Simulation summary

| crystal | space group | case | method | average distance from Al to its 12 nearest neighbors [Å] |
|---|---|---|---|---|
| intermetallic Hf4Pt2AlGa | Pmmm | periodic 2/2 multilayer | r²SCAN | 2.948 |
| Li2Al3Ag3 | Pmmn | 2 + 2 superlattice | r²SCAN | 2.805 |